* TiCr2AlC2 (P6_3/mmc, No. 194): PET-OMat-S (machine-learned potential) elastic constant C44 131.7 GPa, polycrystalline Poisson's ratio ν (Hill average) 0.196, polycrystalline longitudinal sound velocity 7.848 km s⁻¹, polycrystalline transverse sound velocity 4.824 km s⁻¹, ΘD (elastic) 713.5 K
* Sr2Ag2PtO2Se2 (I4/mmm, No. 139): MACE-MPA-0 (machine-learned potential) (remark: doubtful: it relaxed to a cell whose proportions differ from the given one's by over 8%) elastic constant C44 20.32 GPa, polycrystalline Poisson's ratio ν (Hill average) 0.371, polycrystalline longitudinal sound velocity 3.481 km s⁻¹, polycrystalline transverse sound velocity 1.577 km s⁻¹, ΘD (elastic) 198.2 K
* Sc2Co9Ga (P4/mmm, No. 123): DFT-r2SCAN elastic constant C44 93.61 GPa, largest on-site spin moment 1.587 μB
* Pd2Pt2Al (I4/mmm, No. 139): PET-OMat-S (machine-learned potential) elastic constant C44 89.79 GPa, polycrystalline Poisson's ratio ν (Hill average) 0.342, polycrystalline longitudinal sound velocity 4.468 km s⁻¹, polycrystalline transverse sound velocity 2.191 km s⁻¹, ΘD (elastic) 297.1 K
* Zr2CoNiBi2 (P-4m2, No. 115): MACE-MPA-0 (machine-learned potential) elastic constant C44 53.56 GPa, polycrystalline Poisson's ratio ν (Hill average) 0.295, polycrystalline longitudinal sound velocity 4.688 km s⁻¹, polycrystalline transverse sound velocity 2.526 km s⁻¹, ΘD (elastic) 308.0 K
* CaTiRhP2 (I-4m2, No. 119): MACE-MPA-0 (machine-learned potential) elastic constant C44 45.75 GPa, polycrystalline Poisson's ratio ν (Hill average) 0.260, polycrystalline longitudinal sound velocity 5.354 km s⁻¹, polycrystalline transverse sound velocity 3.051 km s⁻¹, ΘD (elastic) 393.9 K
* LiCd2GaSe4 (I-42m, No. 121): MACE-MPA-0+D3(BJ) (machine-learned potential) elastic constant C44 22.92 GPa, polycrystalline Poisson's ratio ν (Hill average) 0.343, polycrystalline longitudinal sound velocity 3.545 km s⁻¹, polycrystalline transverse sound velocity 1.732 km s⁻¹, ΘD (elastic) 196.0 K
* V4GaC2As (P-6m2, No. 187): PET-OMat-S (machine-learned potential) elastic constant C44 151.2 GPa, polycrystalline Poisson's ratio ν (Hill average) 0.230, polycrystalline longitudinal sound velocity 7.105 km s⁻¹, polycrystalline transverse sound velocity 4.210 km s⁻¹, ΘD (elastic) 605.8 K